Relaxed structures from a DFT study of interstitial O near the interface of amorphous Al2O3 on amorphous SiO2

They can include metastable forms and reference structures, such as a clean host or a free molecule. Learned potentials proposed many of the starting structures, and made any amorphous part.

A periodic cell (Al52O149Si35, charge -2), relaxed in r2SCAN:
236
Lattice="11 0 0 0 11 0 0 0 24.3453" pbc="T T T"
Al 2.422 8.498 0.039
Al 2.61 2.836 0.063
Si 7.164 7.395 0.227
O 1.058 1.958 0.258
O 2.954 6.448 0.269
O 4.228 8.833 0.302
Si 8.93 5.168 0.441
O 2.372 10.352 0.528
Al 5.975 4.786 0.583
Al 0.854 0.251 0.701
Al 10.592 2.829 0.807
O 9.525 1.53 1.13
O 7.659 4.373 1.135
O 6.094 6.537 1.149
Al 9.899 7.772 1.217
O 8.129 8.316 1.207
Al 3.836 10.181 1.537
O 5.136 0.349 1.645
O 2.758 3.428 1.742
O 9.581 6.053 1.675
O 1.823 8.1 1.667
Al 2.397 6.467 1.975
O 5.463 4.125 2.095
O 10.988 3.515 2.389
Al 8.538 1.327 2.505
O 0.688 10.937 2.478
O 10.514 8.64 2.558
O 7.535 10.887 2.701
Al 4.12 3.398 2.841
O 1.245 5.502 2.833
Al 7.471 9.149 2.802
Al 5.48 6.835 2.866
O 5.88 8.504 2.908
Al 1.309 9.261 2.922
Al 7.194 4.156 2.998
Al 10.393 5.133 3.013
O 7.138 2.319 3.076
O 3.129 9.916 3.13
Al 5.949 0.902 3.216
Al 1.619 3.701 3.155
O 3.707 6.697 3.183
O 4.542 1.955 3.741
O 8.823 4.388 3.692
Al 0.325 0.941 3.873
O 9.637 1.484 3.9
O 6.385 5.656 3.863
O 1.607 2.094 4.086
O 8.412 8.483 4.107
O 3.121 3.973 4.17
Al 10.208 8.067 4.237
O 10.248 6.33 4.304
O 1.078 8.464 4.496
O 5.626 10.784 4.636
Al 3.949 10.163 4.678
Al 3.228 2.277 5.007
Al 3.217 6.869 4.972
Al 9.419 2.583 5.287
O 0.266 10.944 5.346
O 10.777 3.725 5.372
Al 9.25 5.274 5.398
O 3.777 8.566 5.446
O 3.087 0.466 5.568
O 4.427 5.874 5.715
Al 6.271 5.987 5.719
O 8.022 6.45 5.81
Al 7.894 8.231 5.835
O 10.088 8.61 6.04
O 8.377 3.753 6.08
O 1.956 6.739 6.213
O 7.965 10.031 6.196
Al 6.459 0.011 6.253
Al 0.896 8.194 6.343
Al 9.703 10.537 6.332
O 6.179 7.725 6.415
Al 1.622 0.173 6.483
O 9.556 1.368 6.564
O 6.591 1.658 6.61
O 3.557 2.995 6.654
O 6.077 4.567 6.832
O 10.3 5.733 6.877
Al 4.644 8.443 6.987
Al 0.007 4.149 7.058
Al 4.353 4.635 7.115
Al 7.122 3.189 7.153
O 1.62 9.604 7.224
O 5.426 10.025 7.267
O 1.252 1.546 7.547
O 1.633 4.364 7.608
Al 1.983 6.077 7.976
Al 2.484 2.858 8.11
O 10.038 10.618 8.097
Al 10.462 1.443 8.183
O 3.77 6.05 8.176
O 0.808 7.522 8.233
O 10.135 3.236 8.328
Al 9.952 6.679 8.304
O 8.3 5.726 8.643
O 8.864 8.123 8.609
O 3.793 8.774 8.57
O 7.363 3.313 8.927
Al 2.025 9.046 8.924
O 4.359 3.786 8.976
Al 5.582 9.664 9.022
Al 8.886 9.802 9.153
O 7.231 10.418 9.226
Al 9.044 4.264 9.37
Al 7.591 7.113 9.368
O 10.572 5.643 9.581
O 6.092 8.002 9.654
O 2.021 2.671 9.808
O 2.081 10.673 9.823
O 4.967 0.132 9.883
Al 5.932 3.668 9.901
O 2.087 5.438 9.928
Al 3.952 5.452 9.92
O 10.746 1.194 10.04
O 5.773 5.347 10.443
Al 6.666 0.606 10.548
O 1.82 7.995 10.516
Al 1.421 1.254 10.661
O 8.235 1.356 10.745
Al 0.609 6.535 10.703
O 9.488 10.023 10.756
Al 3.573 10.684 10.798
Si 9.574 0.58 11.075
Al 1.731 3.986 11.061
O 9.18 4.007 11.06
O 7.815 6.999 11.126
O 4.075 6.829 11.156
O 5.936 2.473 11.27
Al 5.905 7.019 11.318
O 10.423 7.547 11.511
Si 2.991 7.924 11.674
O 3.348 4.012 11.764
O 3.74 9.306 11.786
O 2.787 0.833 11.894
O 0.891 2.591 12.025
O 6.401 10.624 11.954
O 0.984 5.368 12.141
Si 9.042 7.258 12.222
O 10.131 0.855 12.574
Si 8.933 4.359 12.58
Si 6.311 2.89 12.851
O 7.404 4.029 12.931
O 5.991 7.643 12.959
O 9.148 5.873 13.057
O 2.32 7.41 13.057
Si 10.803 2.191 13.206
O 8.512 8.37 13.276
Si 6.133 0.067 13.446
Si 3.533 3.781 13.351
Si 3.099 0.852 13.513
O 9.87 3.439 13.521
Si 1.631 6.014 13.514
O 5.1 3.642 13.626
O 6.767 1.561 13.663
O 4.555 0.285 13.775
O 2.919 2.394 13.949
Si 7.031 8.36 13.957
O 2.744 4.985 14.112
O 2.046 10.939 14.333
O 6.676 9.899 14.407
O 0.533 6.331 14.637
O 0.261 1.749 14.693
Si 1.039 0.562 15.445
O 7.112 7.598 15.392
Si 10.995 6.456 16.145
O 0.073 10.446 16.075
O 9.75 5.46 16.425
O 10.501 7.965 16.465
O 1.921 1.179 16.642
Si 6.874 7.751 16.967
O 1.184 6.057 17.153
Si 10.716 9.369 17.228
O 5.414 7.139 17.309
O 7.05 9.332 17.427
O 8.212 1.098 17.601
O 1.599 3.539 17.689
O 7.825 6.69 17.74
Si 8.884 5.48 17.798
O 3.085 7.972 17.826
O 8.272 3.956 17.936
Si 1.868 1.993 18.018
O 9.436 9.851 18.071
Si 7.974 10.516 18.121
Si 1.871 5.048 18.194
O 3.457 5.416 18.207
Si 4.186 6.874 18.288
O 0.842 9.207 18.364
Si 8.088 2.459 18.559
O 3.284 1.875 18.802
Si 2.324 8.921 18.871
O 3.148 10.292 18.945
O 0.757 1.296 19.002
O 9.841 5.961 19.021
O 6.588 2.275 19.169
O 7.325 10.767 19.6
O 1.199 5.172 19.671
Si 3.442 0.611 19.811
O 9.14 2.359 19.809
O 4.615 7.12 19.844
Si 6.428 1.006 20.186
Si 10.769 5.626 20.311
O 2.333 8.185 20.317
O 4.918 0.525 20.359
Si 0.804 1.133 20.638
O 2.34 0.748 21.003
O 9.841 4.568 21.107
Si 3.623 7.534 21.078
Si 9.8 2.978 21.174
O 10.758 0.09 21.258
O 0.366 2.553 21.256
O 0.1 6.718 21.42
O 6.848 1.525 21.619
O 3.311 6.249 21.981
O 4.345 8.664 21.984
O 9.971 8.848 22.095
O 9.028 2.484 22.494
Si 10.035 10.388 22.548
Si 0.096 7.798 22.616
O 8.54 10.947 22.794
Si 7.86 1.414 22.864
O 1.586 8.354 22.894
Si 5.142 9.153 23.288
O 5.47 10.68 23.28
O 2.371 4.202 23.377
Si 3.393 5.419 23.375
O 6.474 8.236 23.427
O 4.933 4.944 23.606
O 8.08 6.238 23.871
O 10.828 10.456 23.933
O 4.045 2.015 24.1
O 10.588 7.323 24.072
O 7 1.775 24.17
O 10.024 4.197 24.222
Al 5.409 1.064 24.32

A periodic cell (Al52O149Si35, charge -1, net moment 1 μB), relaxed in r2SCAN:
236
Lattice="11 0 0 0 11 0 0 0 24.3453" pbc="T T T"
O 2.854 6.399 0.117
Al 2.317 8.354 0.082
Al 5.234 1.123 0.189
Al 2.487 3.049 0.211
Si 7.127 7.491 0.235
O 4.113 8.767 0.326
O 1.061 2.032 0.423
Si 8.9 5.217 0.423
Al 5.962 4.847 0.591
O 3.99 2.276 0.7
O 2.22 10.265 0.736
Al 10.53 2.902 0.833
Al 0.782 0.316 0.925
O 7.63 4.421 1.129
O 6.058 6.598 1.128
Al 9.875 7.77 1.248
O 9.492 1.618 1.257
O 8.115 8.336 1.251
Al 3.77 10.052 1.589
O 5.101 0.18 1.708
O 2.578 4.082 1.698
O 9.598 6.046 1.672
O 1.81 7.903 1.718
Al 2.418 6.186 1.894
O 5.415 4.184 2.105
O 10.989 3.731 2.292
Al 4.002 3.245 2.463
Al 8.486 1.296 2.589
O 10.501 8.631 2.577
O 7.457 10.872 2.71
O 0.579 10.975 2.687
Al 7.433 9.138 2.814
Al 1.262 9.246 2.842
Al 5.464 6.825 2.866
O 7.052 2.309 3.039
Al 7.116 4.143 2.973
O 5.836 8.501 2.95
Al 10.302 5.144 3.118
O 3.761 6.466 3.08
Al 5.894 0.89 3.195
O 3.075 9.838 3.171
O 1.384 5.663 3.265
Al 1.41 3.781 3.395
O 4.424 1.935 3.615
O 8.708 4.41 3.706
O 1.658 2.052 3.893
O 6.38 5.675 3.896
O 9.416 1.245 4.081
O 8.393 8.466 4.103
Al 0.222 1.011 4.182
O 3.109 3.975 4.152
O 10.051 6.392 4.3
Al 10.206 8.092 4.31
O 0.984 8.579 4.491
Al 2.96 5.746 4.583
Al 3.882 10.254 4.65
O 5.565 10.833 4.652
O 0.216 4.178 4.816
Al 3.181 2.247 4.936
Al 9.152 5.212 5.332
O 2.96 0.471 5.566
O 3.59 8.776 5.588
O 0.185 10.783 5.574
Al 9.058 1.972 5.668
O 10.884 2.313 5.725
O 4.335 5.687 5.73
Al 6.154 5.945 5.689
Al 7.886 8.149 5.786
Al 1.901 8.276 5.913
O 7.957 6.338 6.014
O 1.965 6.541 6.034
Al 6.593 10.987 6.129
O 7.042 1.674 6.183
O 8.62 3.628 6.165
O 6.092 7.724 6.175
O 9.849 8.281 6.226
O 7.993 9.925 6.189
Al 1.596 0.058 6.605
O 3.514 2.901 6.616
Al 9.74 10.205 6.613
Al 10.958 3.784 6.738
O 10.32 5.432 6.73
O 6.063 4.501 6.863
Al 4.746 8.579 6.875
O 9.352 0.953 7.061
Al 7.18 3.195 7.069
Al 4.287 4.514 7.158
O 5.603 10.09 7.237
O 1.751 9.413 7.337
O 1.508 4.123 7.546
Al 9.836 6.851 7.619
Al 1.764 5.848 7.688
O 1.353 1.291 7.81
Al 2.478 2.743 8.207
O 10.215 3.024 8.323
O 3.468 5.802 8.261
O 10.299 10.26 8.33
Al 10.57 1.212 8.399
O 0.481 6.897 8.437
O 4.06 8.755 8.524
O 8.791 8.04 8.567
O 8.694 5.606 8.724
O 7.361 3.216 8.865
O 4.265 3.573 8.905
Al 2.457 9.335 9.001
Al 5.759 9.601 8.979
Al 9.058 3.955 9.255
Al 8.993 9.616 9.312
O 7.38 10.352 9.334
Al 7.737 6.911 9.387
O 6.245 7.89 9.607
O 5.098 0.1 9.713
Al 5.841 3.606 9.767
O 1.951 2.68 9.933
O 2.467 10.794 9.993
Al 3.707 5.287 10.051
O 10.855 0.965 10.242
O 1.769 5.383 10.181
Al 0.714 6.814 10.196
O 5.64 5.26 10.306
O 1.927 8.151 10.283
Al 6.707 0.614 10.515
Al 1.617 1.188 10.817
O 9.812 4.089 10.839
O 9.49 9.82 10.949
O 8.317 1.202 10.966
O 5.94 2.387 11.071
O 7.796 6.694 11.126
O 4.022 6.802 11.091
O 10.351 7.207 11.144
Al 4.054 10.777 11.101
Al 5.871 6.934 11.19
Si 9.662 0.372 11.268
Al 1.542 3.908 11.267
Si 2.959 7.925 11.596
O 3.353 4.098 11.664
O 3.734 9.257 11.86
O 5.831 10.891 11.937
O 3.117 0.92 12.086
Si 9.086 7.027 12.112
O 0.982 2.32 12.203
O 7.617 3.962 12.189
Si 9.204 4.245 12.331
Si 6.459 2.948 12.562
O 0.93 4.892 12.616
O 10.208 0.588 12.776
O 2.022 7.331 12.754
O 6.041 7.743 12.756
O 9.308 5.701 13.004
O 8.619 8.185 13.137
Si 10.817 1.991 13.32
O 5.349 3.869 13.301
Si 3.74 4.003 13.255
O 9.741 3.16 13.373
Si 6.129 0.223 13.491
O 6.868 1.682 13.492
Si 1.664 5.944 13.556
Si 3.283 1.075 13.715
Si 7.118 8.384 13.762
O 3.177 2.663 14.003
O 3.103 5.281 14.03
O 6.957 9.996 14.087
O 4.693 0.452 14.2
O 2.172 0.217 14.504
O 0.708 6.389 14.764
O 0.201 1.783 14.868
O 7.044 7.714 15.235
Si 1.089 0.672 15.622
Si 10.989 6.545 16.184
O 0.251 10.419 16.157
O 9.796 5.47 16.429
O 10.357 8.027 16.391
Si 6.855 7.859 16.824
O 1.828 1.361 16.857
O 5.38 7.315 17.211
Si 10.685 9.363 17.239
O 1.128 6.328 17.298
O 7.076 9.442 17.264
O 8.163 1.211 17.596
O 7.786 6.755 17.557
O 1.678 3.795 17.714
Si 8.836 5.548 17.744
O 8.184 4.042 17.936
O 3.196 8.376 17.901
O 9.427 9.982 18.021
Si 7.951 10.607 18.049
Si 1.842 2.268 18.172
Si 1.846 5.294 18.287
O 3.405 5.742 18.292
Si 4.209 7.164 18.282
O 0.701 9.004 18.429
Si 8.008 2.548 18.583
O 3.273 2.066 18.903
O 9.741 6.089 18.981
Si 2.195 9.037 18.981
O 0.721 1.75 19.247
O 6.517 2.301 19.21
O 2.591 10.562 19.23
O 7.261 10.775 19.517
O 1.105 5.304 19.736
O 9.048 2.482 19.846
O 4.736 7.343 19.819
Si 3.301 0.815 19.938
Si 6.316 0.959 20.127
O 4.81 0.414 20.193
Si 10.65 5.798 20.294
O 2.348 8.164 20.335
Si 0.768 1.428 20.861
Si 3.69 7.588 21.049
O 9.714 4.754 21.087
O 2.358 1.227 21.213
Si 9.552 3.183 21.24
O 10.924 0.157 21.36
O 10.934 6.938 21.365
O 6.611 1.325 21.636
O 0.045 2.658 21.614
O 3.4 6.238 21.869
O 4.338 8.698 22.021
O 9.871 9.045 22.225
O 8.49 2.888 22.413
Si 10.994 7.938 22.628
Si 10.069 10.585 22.643
O 8.633 0.301 22.815
Si 7.645 1.571 22.836
O 1.507 8.432 22.911
O 2.512 4.091 23.198
Si 3.432 5.402 23.255
Si 5.004 9.256 23.359
O 4.994 10.838 23.393
O 4.962 4.954 23.576
O 6.443 8.504 23.558
O 8.033 6.321 23.878
O 10.526 7.372 24.067
O 10.793 10.614 24.059
O 6.771 1.834 24.163
O 9.955 4.212 24.165

A periodic cell (Al52O149Si35, charge -2), relaxed in r2SCAN:
236
Lattice="11 0 0 0 11 0 0 0 24.3453" pbc="T T T"
Al 2.385 8.549 0.004
O 0.993 1.987 0.219
O 2.87 6.5 0.163
Si 7.156 7.438 0.163
O 4.197 8.851 0.275
Si 8.905 5.211 0.392
Al 5.958 4.824 0.531
O 2.358 10.387 0.515
Al 0.837 0.276 0.683
Al 10.502 2.846 0.737
O 9.429 1.567 1.097
O 7.639 4.403 1.081
O 6.103 6.566 1.091
O 8.097 8.379 1.14
Al 9.857 7.819 1.233
O 5.045 0.415 1.636
O 9.524 6.092 1.64
Al 3.815 10.164 1.553
O 2.718 3.444 1.664
O 1.845 8.152 1.665
Al 2.359 6.495 1.867
O 5.445 4.156 2.04
O 10.893 3.557 2.316
Al 8.47 1.361 2.493
O 0.639 10.991 2.452
O 10.51 8.644 2.574
Al 4.085 3.434 2.734
O 1.217 5.513 2.739
Al 7.385 9.187 2.743
O 7.446 10.931 2.682
Al 5.478 6.865 2.803
O 5.768 8.565 2.786
Al 1.256 9.304 2.917
Al 1.524 3.703 2.997
Al 7.17 4.197 2.964
Al 10.332 5.192 2.977
O 3.744 6.476 2.996
O 7.076 2.364 3.06
O 3.071 9.959 3.134
Al 5.876 0.953 3.2
O 4.484 2.071 3.728
O 8.788 4.437 3.671
Al 0.276 1.008 3.845
O 6.387 5.704 3.827
O 9.575 1.532 3.877
O 1.595 2.169 3.974
O 8.316 8.435 3.981
O 3.045 4.099 4.075
O 10.207 6.363 4.278
Al 10.207 8.12 4.321
O 0.968 8.705 4.545
Al 3.116 5.829 4.612
O 5.5 10.847 4.61
Al 3.823 10.245 4.698
Al 3.176 2.333 4.986
Al 9.374 2.557 5.324
O 0.18 0.091 5.351
O 10.775 3.622 5.391
Al 9.193 5.311 5.359
O 3.002 0.604 5.524
O 1.905 6.485 5.566
O 3.527 8.775 5.638
O 4.471 5.717 5.666
Al 6.257 6.035 5.713
Al 7.905 8.322 5.739
O 7.992 6.49 5.875
O 8.319 3.771 6.045
O 9.763 8.675 6
Al 1.784 8.164 6.083
O 7.859 10.165 6.061
Al 6.382 0.104 6.199
O 6.1 7.808 6.231
Al 9.627 10.522 6.31
Al 1.545 0.29 6.454
O 6.427 1.765 6.532
O 9.437 1.377 6.627
O 3.494 3.09 6.614
O 10.253 5.67 6.823
Al 4.669 8.568 6.935
Al 0 4.117 7.045
O 6.115 4.7 7.004
Al 7.055 3.229 7.117
Al 4.356 4.668 7.165
O 1.707 9.791 7.2
O 5.476 10.106 7.296
O 1.201 1.631 7.556
O 1.576 4.358 7.712
O 1.602 7.614 7.849
Al 2.486 2.881 8.145
O 10.013 10.598 8.083
Al 10.437 1.416 8.184
O 3.713 5.973 8.237
Al 9.811 6.618 8.172
O 10.099 3.225 8.359
Al 1.847 5.973 8.394
O 8.833 8.053 8.642
O 3.977 8.794 8.62
O 8.444 5.62 8.843
Al 2.195 9.068 8.775
O 7.29 3.203 8.939
O 4.337 3.695 8.988
Al 5.636 9.632 9.042
Al 8.915 9.746 9.145
O 0.102 6.177 9.245
O 7.28 10.389 9.249
Al 8.867 3.978 9.389
Al 7.645 7.03 9.5
O 6.176 7.957 9.748
O 2.17 10.635 9.837
O 2.065 2.625 9.855
Al 5.854 3.564 9.931
Al 4.017 5.428 9.942
O 5.046 0.082 9.968
O 10.796 1.141 10.044
O 2.196 5.325 10.109
O 5.803 5.27 10.446
O 1.885 7.955 10.531
Al 6.738 0.558 10.576
Al 1.481 1.18 10.653
O 8.314 1.374 10.731
Al 0.683 6.587 10.839
O 9.508 9.974 10.753
Al 3.63 10.637 10.842
O 9.484 4.181 10.991
Si 9.626 0.526 11.071
Al 1.815 3.89 11.171
O 4.133 6.783 11.207
O 7.836 6.893 11.25
O 5.929 2.369 11.288
Al 5.935 6.992 11.387
O 10.419 7.472 11.61
Si 3.043 7.891 11.697
O 3.8 9.264 11.84
O 2.826 0.785 11.938
O 3.429 3.902 11.862
O 6.583 10.588 12.007
O 0.942 2.516 12.071
O 1.015 5.311 12.224
Si 9.054 7.184 12.342
Si 9.037 4.331 12.523
O 10.176 0.766 12.58
O 7.48 3.966 12.642
Si 6.375 2.85 12.831
O 6.014 7.638 13.021
O 2.353 7.362 13.074
Si 10.835 2.105 13.212
O 9.18 5.793 13.169
Si 3.641 3.741 13.442
O 8.545 8.32 13.364
Si 6.237 0.053 13.475
Si 3.177 0.819 13.547
O 9.851 3.327 13.479
Si 1.698 5.964 13.579
O 4.648 0.261 13.747
O 6.858 1.56 13.685
O 5.231 3.647 13.668
O 3.041 2.351 14.039
Si 7.054 8.347 14.023
O 2.836 4.957 14.174
O 2.136 10.915 14.396
O 6.737 9.894 14.472
O 0.308 1.712 14.7
O 0.604 6.282 14.705
O 7.13 7.574 15.445
Si 1.09 0.539 15.471
O 0.096 10.427 16.064
Si 0.001 6.443 16.186
O 9.75 5.451 16.456
O 10.488 7.955 16.453
O 1.926 1.18 16.685
Si 6.871 7.73 17.015
O 1.159 6.078 17.241
Si 10.705 9.361 17.213
O 5.41 7.1 17.309
O 7.027 9.312 17.474
O 8.198 1.089 17.619
O 1.588 3.549 17.718
Si 8.882 5.464 17.83
O 7.823 6.675 17.792
O 3.092 7.99 17.796
O 8.262 3.943 17.951
O 9.423 9.847 18.049
Si 1.851 2.002 18.054
Si 7.959 10.507 18.141
Si 1.855 5.048 18.256
O 3.438 5.43 18.258
Si 4.176 6.886 18.29
O 0.829 9.205 18.348
Si 8.069 2.449 18.577
Si 2.314 8.928 18.842
O 3.256 1.89 18.856
O 3.13 10.304 18.935
O 0.728 1.3 19.02
O 9.84 5.935 19.053
O 6.562 2.263 19.171
O 7.317 10.765 19.622
O 1.188 5.144 19.735
Si 3.417 0.603 19.835
O 9.112 2.355 19.836
O 4.622 7.18 19.829
Si 6.405 1 20.198
O 2.306 8.181 20.279
O 4.897 0.509 20.373
Si 10.754 5.612 20.356
Si 0.767 1.112 20.653
O 2.3 0.709 21.018
Si 3.603 7.565 21.049
O 9.822 4.554 21.145
Si 9.776 2.965 21.203
O 10.7 0.078 21.251
O 0.341 2.531 21.285
O 0.067 6.721 21.452
O 6.826 1.543 21.621
O 3.292 6.257 21.912
O 4.289 8.705 21.966
O 9.909 8.847 22.118
O 9.007 2.467 22.525
Si 0.065 7.823 22.63
Si 9.982 10.392 22.556
O 8.485 10.945 22.814
Si 7.814 1.416 22.885
O 1.548 8.417 22.856
O 2.319 4.23 23.31
Si 3.345 5.445 23.312
Si 5.105 9.178 23.265
O 5.442 10.702 23.272
O 6.435 8.254 23.364
O 4.878 4.972 23.582
O 8.075 6.283 23.807
O 10.794 10.485 23.927
O 3.984 2.04 24.018
O 10.602 7.371 24.106
O 6.932 1.801 24.168
O 9.999 4.246 24.164
Al 5.338 1.09 24.301
Al 2.547 2.851 24.32

A periodic cell (Al52O149Si35, charge -1, net moment 1 μB), relaxed in r2SCAN:
236
Lattice="11 0 0 0 11 0 0 0 24.3453" pbc="T T T"
Al 2.365 8.409 0.019
Al 5.331 0.996 0.136
Al 2.51 2.879 0.059
O 2.822 6.332 0.116
Si 7.15 7.431 0.221
O 1.034 1.938 0.309
O 4.175 8.687 0.309
Si 8.894 5.155 0.384
O 4.058 2.149 0.531
O 2.374 10.285 0.547
Al 5.976 4.807 0.561
Al 0.869 0.201 0.731
Al 10.504 2.803 0.793
O 9.428 1.532 1.14
O 7.636 4.351 1.092
O 6.091 6.541 1.127
Al 9.863 7.753 1.243
O 8.111 8.313 1.234
O 2.578 3.761 1.609
O 9.547 6.028 1.619
Al 3.825 9.994 1.576
O 5.169 0.118 1.689
O 1.847 7.983 1.672
Al 2.367 6.288 1.86
O 5.419 4.107 2.05
Al 4.077 3.042 2.251
O 10.881 3.544 2.346
O 0.608 10.844 2.474
Al 8.509 1.293 2.554
O 10.511 8.512 2.622
Al 7.428 9.106 2.83
O 7.522 10.845 2.757
O 1.182 5.508 2.902
Al 5.469 6.778 2.858
O 5.823 8.461 2.909
Al 1.252 9.165 2.903
Al 7.111 4.106 2.987
Al 10.302 5.146 2.985
O 3.74 6.392 3.023
O 7.072 2.274 3.061
Al 1.504 3.674 3.074
O 3.055 9.856 3.132
Al 5.926 0.839 3.216
O 4.412 1.887 3.541
O 8.741 4.396 3.661
O 1.619 2.015 3.817
Al 0.304 0.861 3.887
O 9.609 1.414 3.943
O 6.33 5.602 3.908
O 3.024 3.949 4.064
O 8.364 8.416 4.122
O 10.139 6.28 4.302
Al 10.183 8.012 4.381
Al 3.17 5.62 4.579
O 0.928 8.647 4.575
Al 3.87 10.257 4.647
O 5.557 10.807 4.64
Al 3.16 2.269 4.883
Al 9.096 5.209 5.338
Al 9.477 2.399 5.42
O 10.94 3.353 5.427
O 1.85 6.439 5.431
O 0.194 10.959 5.445
O 2.962 0.524 5.506
O 3.567 8.813 5.537
O 4.365 5.58 5.818
Al 6.171 5.909 5.776
Al 7.802 8.197 5.831
O 8.385 3.634 6.028
O 7.936 6.384 5.954
Al 1.934 8.195 5.967
O 9.802 8.333 6.221
O 7.929 10.017 6.169
Al 6.421 10.97 6.24
O 5.997 7.652 6.28
Al 1.587 0.162 6.54
O 3.425 2.963 6.533
Al 9.661 10.441 6.452
O 6.536 1.616 6.602
O 10.252 5.519 6.709
O 9.473 1.262 6.751
Al 0.078 4.043 7.016
O 6.129 4.529 6.986
Al 4.487 8.364 6.991
Al 7.14 3.104 7.135
Al 4.38 4.387 7.248
O 5.482 9.912 7.23
O 2.733 7.294 7.279
O 1.686 9.603 7.339
Al 9.849 6.938 7.645
O 1.291 1.475 7.683
O 1.636 4.327 7.711
Al 2.571 2.784 8.206
O 10.114 10.514 8.188
Al 10.53 1.357 8.3
O 10.199 3.171 8.349
Al 2.042 5.963 8.252
O 3.759 5.517 8.582
O 0.405 6.901 8.564
O 8.787 8.125 8.567
O 4.013 8.825 8.738
O 4.423 3.177 8.773
O 8.688 5.699 8.756
O 7.411 3.261 8.945
Al 2.385 9.412 8.987
Al 5.679 9.613 8.976
Al 8.932 9.734 9.22
Al 9.005 4.058 9.313
O 7.309 10.379 9.311
Al 7.758 7.008 9.429
O 5.071 0.144 9.725
O 6.231 7.89 9.662
Al 5.832 3.554 9.773
O 1.942 2.787 9.918
O 2.409 10.882 9.984
O 10.837 1.084 10.162
O 1.801 5.557 10.19
Al 3.797 5.354 10.349
Al 0.64 6.953 10.307
O 1.886 8.248 10.349
Al 6.669 0.632 10.514
O 5.62 5.173 10.507
Al 1.59 1.282 10.781
O 9.544 9.889 10.826
O 8.294 1.226 10.926
O 9.78 4.179 10.893
O 5.934 2.385 11.123
Al 4.008 10.837 11.078
Si 9.667 0.437 11.184
Al 1.494 3.981 11.247
O 7.799 6.736 11.175
O 4.044 6.913 11.207
Al 5.904 6.966 11.255
O 10.33 7.308 11.299
O 3.301 4.154 11.713
Si 2.938 8.033 11.65
O 3.117 1.03 12.05
O 3.662 9.381 11.95
O 5.839 10.887 11.953
O 0.956 2.398 12.18
Si 9.046 7.083 12.208
O 7.593 3.986 12.28
Si 9.17 4.299 12.393
Si 6.435 2.957 12.601
O 0.9 4.997 12.568
O 10.21 0.636 12.7
O 2.018 7.396 12.805
O 6.032 7.763 12.828
O 9.253 5.749 13.092
O 8.588 8.269 13.197
Si 10.802 2.023 13.298
O 5.294 3.843 13.35
Si 3.692 4.006 13.314
O 9.753 3.212 13.408
Si 6.099 0.243 13.503
O 6.86 1.69 13.527
Si 1.639 5.997 13.564
Si 3.246 1.097 13.682
Si 7.088 8.427 13.834
O 3.089 2.675 14.033
O 3.051 5.295 14.062
O 4.655 0.504 14.189
O 6.885 10.024 14.175
O 2.127 0.187 14.407
O 0.18 1.759 14.841
O 0.67 6.397 14.774
O 7.063 7.718 15.29
Si 1.076 0.631 15.558
O 0.231 10.394 16.119
Si 10.968 6.524 16.201
O 9.773 5.453 16.446
O 10.342 8.003 16.422
O 1.877 1.293 16.775
Si 6.85 7.832 16.874
O 5.381 7.244 17.218
Si 10.676 9.36 17.23
O 1.112 6.271 17.306
O 7.045 9.41 17.337
O 8.134 1.187 17.587
O 7.787 6.74 17.617
O 1.665 3.718 17.655
Si 8.834 5.527 17.774
O 3.162 8.256 17.856
O 8.188 4.02 17.956
O 9.421 9.979 18.013
Si 1.861 2.19 18.096
Si 7.941 10.59 18.069
Si 1.835 5.206 18.257
O 3.4 5.639 18.265
Si 4.191 7.067 18.262
O 0.706 9.025 18.414
Si 8.001 2.52 18.577
O 3.281 2.01 18.858
Si 2.209 8.979 18.934
O 9.755 6.052 19.008
O 0.732 1.633 19.145
O 2.706 10.481 19.14
O 6.511 2.295 19.209
O 7.287 10.782 19.553
O 1.104 5.186 19.713
O 9.049 2.413 19.834
O 4.701 7.261 19.802
Si 3.33 0.753 19.885
Si 6.333 0.968 20.147
O 4.834 0.415 20.227
Si 10.669 5.7 20.301
O 2.332 8.127 20.306
Si 0.77 1.341 20.76
Si 3.66 7.528 21.029
O 2.345 1.109 21.145
O 9.7 4.67 21.081
O 10.864 0.11 21.249
Si 9.6 3.093 21.216
O 0.01 6.783 21.414
O 0.125 2.613 21.507
O 6.64 1.381 21.643
O 3.362 6.191 21.863
O 4.33 8.627 22
O 9.918 8.931 22.098
O 8.648 2.729 22.459
Si 10.058 10.473 22.525
Si 0.033 7.861 22.607
O 8.594 0.119 22.738
Si 7.711 1.464 22.836
O 1.541 8.378 22.865
O 2.522 4.023 23.14
Si 3.413 5.351 23.245
Si 5.051 9.158 23.32
O 5.106 10.733 23.331
O 6.476 8.391 23.493
O 4.951 4.928 23.566
O 8.043 6.263 23.841
O 10.823 10.512 23.924
O 10.547 7.39 24.072
O 6.863 1.723 24.176
O 10.001 4.181 24.172
